## wurtzite Al0.75Sc0.25N with Be on 8.33% of the cation sites and O on 8.33% of the anion sites, stress-free, one quasi-random Al32Sc12Be4N44O4 cell, single domain
r2SCAN results
remark: not checked against measurements
piezoelectric tensor component e33: 2.26 C m⁻²
piezoelectric tensor component e31: -0.55 C m⁻²
piezoelectric tensor component e15: -0.21 C m⁻²
effective piezoelectric stress coefficient e31,f of a clamped film: -1.66 C m⁻²

## polar o-Hf₀.₅Zr₀.₅O₂ with 3.12% of the cations replaced by Sr and 1.56% of the O sites left vacant as compensation, (001) film at +3% biaxial strain, one quasi-random Zr16Hf15SrO63 cell, single domain, axis 1 the long one and 3 along the polarization as counted from fluorite
PBEsol results
remark: not checked against measurements
piezoelectric tensor component e33: -2.60 C m⁻²
piezoelectric tensor component e31: -4.35 C m⁻²
piezoelectric tensor component e32: -2.66 C m⁻²
piezoelectric tensor component e15: -0.85 C m⁻²
piezoelectric tensor component e24: 0.23 C m⁻²

## w-AlN:(Ti,C) with Ti substituting 2.08% of cations and C substituting 2.08% of anions, stress-free, one quasi-random Al47TiCN47 cell, single domain
LDA results
remark: not checked against measurements
piezoelectric tensor component e33: 1.68 C m⁻²
piezoelectric tensor component e31: -0.66 C m⁻²
piezoelectric tensor component e15: -0.34 C m⁻²
effective piezoelectric stress coefficient e31,f of a clamped film: -1.19 C m⁻²

## polar orthorhombic (Pca21) Hf₀.₅Zr₀.₅O₂ with Ti on 6.25% of the cation sites, (111) film at +1% biaxial strain, one quasi-random Hf15Zr15Ti2O64 cell, single domain, axis 1 the long one and 3 along the polarization as counted from fluorite
LDA results
remark: not checked against measurements
piezoelectric tensor component e33: -1.83 C m⁻²
piezoelectric tensor component e31: -2.28 C m⁻²
piezoelectric tensor component e32: -1.97 C m⁻²
piezoelectric tensor component e15: -0.41 C m⁻²
piezoelectric tensor component e24: 0.74 C m⁻²

## wurtzite GaN with Sc on 16.7% of the cation sites, (0001) film at -2% biaxial strain, one quasi-random Ga40Sc8N48 cell, single domain
PBEsol results
remark: not checked against measurements
piezoelectric tensor component e33: 0.72 C m⁻²
piezoelectric tensor component e31: -0.61 C m⁻²
piezoelectric tensor component e15: -0.40 C m⁻²
effective piezoelectric stress coefficient e31,f of a clamped film: -0.86 C m⁻²

## wurtzite ZnO with uncompensated vacancies on 4.17% of the O sites, stress-free, Zn48O46 cell, single domain
PBEsol results
remark: not checked against measurements
piezoelectric tensor component e33: 1.17 C m⁻²
piezoelectric tensor component e31: -0.55 C m⁻²
piezoelectric tensor component e15: -0.42 C m⁻²
effective piezoelectric stress coefficient e31,f of a clamped film: -1.12 C m⁻²

## w-AlN:(Ca,O) with Ca substituting 4.17% of cations and O substituting 4.17% of anions, stress-free, one quasi-random Al46Ca2N46O2 cell, single domain
r²SCAN+rVV10 results
remark: not checked against measurements
piezoelectric tensor component e33: 1.60 C m⁻²
piezoelectric tensor component e31: -0.62 C m⁻²
piezoelectric tensor component e15: -0.34 C m⁻²
effective piezoelectric stress coefficient e31,f of a clamped film: -1.13 C m⁻²

## wurtzite AlN doped with Sc (16.7% of all cation sites), with the dopants filling adjacent c-planes in sequence, stress-free, Al40Sc8N48 cell, single domain
PBEsol results
piezoelectric tensor component e33: 1.64 C m⁻²
piezoelectric tensor component e31: -0.59 C m⁻²
piezoelectric tensor component e15: -0.37 C m⁻²
effective piezoelectric stress coefficient e31,f of a clamped film: -1.26 C m⁻²

## Lu,Ta-codoped polar orthorhombic Hf₀.₅Zr₀.₅O₂ (Pca2₁) with 3.12% Lu and 3.12% Ta on the cation sites, stress-free, one quasi-random Hf15Zr15LuTaO64 cell, single domain, axis 1 the long one and 3 along the polarization as counted from fluorite
PBEsol results
remark: not checked against measurements
piezoelectric tensor component e33: -1.43 C m⁻²
piezoelectric tensor component e31: -1.63 C m⁻²
piezoelectric tensor component e32: -1.57 C m⁻²
piezoelectric tensor component e15: -0.25 C m⁻²
piezoelectric tensor component e24: 0.73 C m⁻²

## polar o-ZrO₂ with 6.25% of the cations replaced by Cd and 3.12% of the O sites left vacant as compensation, stress-free, one quasi-random Zr30Cd2O62 cell, single domain, axis 1 the long one and 3 along the polarization as counted from fluorite
r²SCAN+rVV10 results
remark: not checked against measurements
piezoelectric tensor component e33: -1.26 C m⁻²
piezoelectric tensor component e31: -1.10 C m⁻²
piezoelectric tensor component e32: -1.72 C m⁻²
piezoelectric tensor component e15: -0.12 C m⁻²
piezoelectric tensor component e24: 0.61 C m⁻²

## polar o-ZrO₂ with 6.25% of the cations replaced by Y and 1.56% of the O sites left vacant as compensation, (001) film at +1% biaxial strain, one quasi-random Zr30Y2O63 cell, single domain, axis 1 the long one and 3 along the polarization as counted from fluorite
r2SCAN results
remark: not checked against measurements
piezoelectric tensor component e33: -1.62 C m⁻²
piezoelectric tensor component e31: -2.21 C m⁻²
piezoelectric tensor component e32: -1.86 C m⁻²
piezoelectric tensor component e15: -0.38 C m⁻²
piezoelectric tensor component e24: 0.62 C m⁻²

## wurtzite-type AlN with scandium substituted on 37.5% of the cation sites, stress-free, one quasi-random Al30Sc18N48 cell, single domain
r²SCAN+rVV10 results
piezoelectric tensor component e33: 2.60 C m⁻²
piezoelectric tensor component e31: -0.76 C m⁻²
piezoelectric tensor component e15: -0.24 C m⁻²
effective piezoelectric stress coefficient e31,f of a clamped film: -2.63 C m⁻²

## polar orthorhombic (Pca21) ZrO2 with Ti on 12.5% of the cation sites, (111) film at +2% biaxial strain, one quasi-random Zr28Ti4O64 cell, single domain, axis 1 the long one and 3 along the polarization as counted from fluorite
r2SCAN results
remark: not checked against measurements; the polar phase is strongly distorted
piezoelectric tensor component e33: -2.80 C m⁻²
piezoelectric tensor component e31: -4.25 C m⁻²
piezoelectric tensor component e32: -2.94 C m⁻²
piezoelectric tensor component e15: -0.45 C m⁻²
piezoelectric tensor component e24: 0.77 C m⁻²

## polar o-Hf₀.₅Zr₀.₅O₂ with 3.12% of the cations replaced by Ca and 1.56% of the O sites left vacant as compensation, (111) film at -3% biaxial strain, one quasi-random Zr16Hf15CaO63 cell, single domain, axis 1 the long one and 3 along the polarization as counted from fluorite
LDA results
remark: not checked against measurements
piezoelectric tensor component e33: -2.83 C m⁻²
piezoelectric tensor component e31: -0.34 C m⁻²
piezoelectric tensor component e32: -2.11 C m⁻²
piezoelectric tensor component e15: 0.04 C m⁻²
piezoelectric tensor component e24: 0.85 C m⁻²

## polar orthorhombic (Pca21) HfO2 with Zr on 25% of the cation sites, stress-free, one quasi-random Hf24Zr8O64 cell, single domain, axis 1 the long one and 3 along the polarization as counted from fluorite
LDA results
remark: not checked against measurements
piezoelectric tensor component e33: -1.54 C m⁻²
piezoelectric tensor component e31: -1.25 C m⁻²
piezoelectric tensor component e32: -1.44 C m⁻²
piezoelectric tensor component e15: -0.17 C m⁻²
piezoelectric tensor component e24: 0.73 C m⁻²

## wurtzite-structure ZnO, (0001) film at +3% biaxial strain, single domain
r²SCAN+rVV10 results
remark: not checked against measurements
piezoelectric tensor component e33: 1.83 C m⁻²
piezoelectric tensor component e31: -0.44 C m⁻²
piezoelectric tensor component e15: -0.41 C m⁻²
effective piezoelectric stress coefficient e31,f of a clamped film: -1.66 C m⁻²

## wurtzite GaN with B on 25% of the cation sites, stress-free, one quasi-random Ga36B12N48 cell, single domain
r²SCAN+rVV10 results
remark: not checked against measurements
piezoelectric tensor component e33: -0.01 C m⁻²
piezoelectric tensor component e31: -0.38 C m⁻²
piezoelectric tensor component e15: -0.18 C m⁻²
effective piezoelectric stress coefficient e31,f of a clamped film: -0.37 C m⁻²

## polar orthorhombic (Pca21) ZrO2 with Ba on 3.12% of the cation sites and compensating vacancies on 1.56% of the O sites, (001) film at +1% biaxial strain, one quasi-random Zr31BaO63 cell, single domain, axis 1 the long one and 3 along the polarization as counted from fluorite
r2SCAN results
remark: not checked against measurements
piezoelectric tensor component e33: -1.75 C m⁻²
piezoelectric tensor component e31: -2.63 C m⁻²
piezoelectric tensor component e32: -2.21 C m⁻²
piezoelectric tensor component e15: -0.50 C m⁻²
piezoelectric tensor component e24: 0.55 C m⁻²

## wurtzite-type GaN with gadolinium substituted on 8.33% of the cation sites, (0001) film at 0% biaxial strain, one quasi-random Ga44Gd4N48 cell, single domain
LDA results
remark: not checked against measurements
piezoelectric tensor component e33: 1.09 C m⁻²
piezoelectric tensor component e31: -0.52 C m⁻²
piezoelectric tensor component e15: -0.33 C m⁻²
effective piezoelectric stress coefficient e31,f of a clamped film: -0.89 C m⁻²

## Mg and Hf co-doped wurtzite AlN (12.5% and 12.5% of cation sites, respectively), stress-free, one quasi-random Al36Mg6Hf6N48 cell, single domain
r²SCAN+rVV10 results
remark: not checked against measurements
piezoelectric tensor component e33: 2.43 C m⁻²
piezoelectric tensor component e31: -0.75 C m⁻²
piezoelectric tensor component e15: -0.27 C m⁻²
effective piezoelectric stress coefficient e31,f of a clamped film: -1.95 C m⁻²

## Y,Nb-codoped polar orthorhombic HfO₂ (Pca2₁) with 6.25% Y and 6.25% Nb on the cation sites, (001) film at +2% biaxial strain, one quasi-random Hf28Y2Nb2O64 cell, single domain, axis 1 the long one and 3 along the polarization as counted from fluorite
PBEsol results
remark: not checked against measurements
piezoelectric tensor component e33: -2.09 C m⁻²
piezoelectric tensor component e31: -3.17 C m⁻²
piezoelectric tensor component e32: -1.91 C m⁻²
piezoelectric tensor component e15: -0.61 C m⁻²
piezoelectric tensor component e24: 0.51 C m⁻²

## wurtzite AlN with Zn on 25% of the cation sites and Ge on 25% of the cation sites, stress-free, one quasi-random Al24Zn12Ge12N48 cell, single domain
HSE06 results
remark: not checked against measurements
piezoelectric tensor component e33: 0.97 C m⁻²
piezoelectric tensor component e31: -0.44 C m⁻²
piezoelectric tensor component e15: -0.31 C m⁻²
effective piezoelectric stress coefficient e31,f of a clamped film: -0.70 C m⁻²

## Zn and Hf co-doped wurtzite Al₀.₇₅Sc₀.₂₅N (4.17% and 4.17% of cation sites, respectively), stress-free, one quasi-random Al32Sc12Hf2Zn2N48 cell, single domain
PBEsol results
remark: not checked against measurements
piezoelectric tensor component e33: 2.49 C m⁻²
piezoelectric tensor component e31: -0.74 C m⁻²
piezoelectric tensor component e15: -0.29 C m⁻²
effective piezoelectric stress coefficient e31,f of a clamped film: -2.30 C m⁻²

## wurtzite-type Ga₀.₇₅Sc₀.₂₅N with lutetium substituted on 8.33% of the cation sites, stress-free, one quasi-random Ga32Sc12Lu4N48 cell, single domain
r²SCAN+rVV10 results
remark: not checked against measurements
piezoelectric tensor component e33: 1.90 C m⁻²
piezoelectric tensor component e31: -0.56 C m⁻²
piezoelectric tensor component e15: -0.27 C m⁻²
effective piezoelectric stress coefficient e31,f of a clamped film: -1.59 C m⁻²